DFT results

Holes in SrGeO3 (Pm-3m) was studied in HSE06 + SOC, where its S (300 K, doping 1e+18 cm⁻³) equals 697 μV K⁻¹, its S (300 K, doping 1e+19 cm⁻³) equals 499 μV K⁻¹, its S (300 K, doping 1e+20 cm⁻³) equals 305 μV K⁻¹ and its S (300 K, doping 1e+21 cm⁻³) equals 134 μV K⁻¹.
Holes in BaYGaS4 (P21/m) was studied in r²SCAN + SOC, where its S (300 K, doping 1e+18 cm⁻³) equals 559 μV K⁻¹, its S (300 K, doping 1e+19 cm⁻³) equals 363 μV K⁻¹, its S (300 K, doping 1e+20 cm⁻³) equals 180 μV K⁻¹ and its S (300 K, doping 1e+21 cm⁻³) equals 43 μV K⁻¹.
Within HSE06 + SOC, p-type carriers in TiSnO3 (#11) is found to have a S (300 K, doping 1e+18 cm⁻³) of 577 μV K⁻¹, a S (300 K, doping 1e+19 cm⁻³) of 379 μV K⁻¹, a S (300 K, doping 1e+20 cm⁻³) of 188 μV K⁻¹ and a S (300 K, doping 1e+21 cm⁻³) of 51 μV K⁻¹.
Within HSE06 + SOC, p-type carriers in silver gallium telluride (#115) is found to have a S (300 K, doping 1e+18 cm⁻³) of 307 μV K⁻¹, a S (300 K, doping 1e+19 cm⁻³) of 161 μV K⁻¹, a S (300 K, doping 1e+20 cm⁻³) of 91 μV K⁻¹ and a S (300 K, doping 1e+21 cm⁻³) of 32 μV K⁻¹.
Within r²SCAN + SOC, conduction-band electrons in cesium uranyl bromide (#14) (remark: The undoped crystal's own electrons and holes change the coefficient by 10 μV/K or more up to 10¹⁸ per cm³ at 900 K, and the second set's often at heavier doping and lower temperature too. Those values hang on the gap, and on giving electrons and holes the same relaxation time. r2SCAN usually makes a gap too narrow. HSE06 gives these bands a gap of 3.11 eV; The electrons are so heavy that they may hop rather than move in bands, which the calculation assumes) is found to have a S (300 K, doping 1e+18 cm⁻³) of -755 μV K⁻¹, a S (300 K, doping 1e+19 cm⁻³) of -556 μV K⁻¹, a S (300 K, doping 1e+20 cm⁻³) of -357 μV K⁻¹ and a S (300 K, doping 1e+21 cm⁻³) of -149 μV K⁻¹.
Within r²SCAN + SOC, holes in Mg4V2O9 (P-3c1) is found to have a S (300 K, doping 1e+18 cm⁻³) of 738 μV K⁻¹, a S (300 K, doping 1e+19 cm⁻³) of 540 μV K⁻¹, a S (300 K, doping 1e+20 cm⁻³) of 347 μV K⁻¹ and a S (300 K, doping 1e+21 cm⁻³) of 174 μV K⁻¹.
Conduction-band electrons in C4H18Cl6Hg3N2O2S2 (#2) was studied in r²SCAN + SOC, where its S (300 K, doping 1e+18 cm⁻³) equals -535 μV K⁻¹, its S (300 K, doping 1e+19 cm⁻³) equals -338 μV K⁻¹, its S (300 K, doping 1e+20 cm⁻³) equals -156 μV K⁻¹ and its S (300 K, doping 1e+21 cm⁻³) equals -33 μV K⁻¹.
P-type carriers in C6H5NO7PbS (#2) was studied in HSE06 + SOC, where its S (300 K, doping 1e+18 cm⁻³) equals 628 μV K⁻¹, its S (300 K, doping 1e+19 cm⁻³) equals 430 μV K⁻¹, its S (300 K, doping 1e+20 cm⁻³) equals 236 μV K⁻¹ and its S (300 K, doping 1e+21 cm⁻³) equals 66 μV K⁻¹.